Calculated properties

Within r²SCAN, AsN3Zr3 in C2/m, No. 12 is found to have a net spin moment of 0.00 μB per atom.